Q: What does r2SCAN+U+rVV10 give for the indium vanadium bromide InVBr₃ (space group Pnma, #62)?
A: The abs(C_Q) for V is 0.753 MHz and the frequency of the uppermost V NQR line is 0.149 MHz.

Q: What does r2SCAN+rVV10 give for the lanthanum zirconium selenide LaZrSe₃ (space group Cmcm, #63)?
A: The abs(C_Q) for Zr is 14.1 MHz and the frequency of the uppermost Zr NQR line is 4.10 MHz.